At the r2SCAN+rVV10 level, sodium chromium oxide (Na<sub>2</sub>Cr<sub>2</sub>O<sub>7</sub>) (P-3, trigonal) shows an E<sub>f</sub> of -1.88 eV per atom. When Na2Cr2O7 (P-1) is measured, the formation enthalpy is -1962 kJ/mol. At the r2SCAN+rVV10 level, Bi<sub>4</sub>Sb<sub>3</sub>Br<sub>21</sub> (R3, rhombohedral) shows an E<sub>f</sub> of -0.71 eV per atom. At the r2SCAN meta-GGA level, the Pd-Cu compound Pd<sub>3</sub>Cu (P2/m, monoclinic) shows an E<sub>f</sub> of -0.05 eV per atom. At the DFT (PBEsol) level, Ca3TeO6 (R-3) shows an E<sub>f</sub> of -2.48 eV per atom.